Calculated properties

Zr5Zn4In [#123]
functional: r2SCAN
electrons per atom (filled shells, In 5p): 2.4
band centre from the Fermi level (filled shells, In 5p): -2.89 eV

Zr3Mo4 [#139]
functional: r2SCAN
states at the Fermi level: 0.86 per eV per atom

Fe4PdPt5 [P4/mmm]
functional: r2SCAN
largest spin moment within a sphere: 3.32 μB

ordered TiZnGa0.5Al0.5 [#187]
functional: r2SCAN
field gradient Vzz (Ti): -6.72 ×10²¹ V/m²
field gradient's asymmetry (Ti): 0.00
quadrupole coupling size (Ti): 40.1 MHz
highest NQR line (Ti): 8.60 MHz
field gradient Vzz (Ga): 5.39 ×10²¹ V/m²
field gradient's asymmetry (Ga): 0.00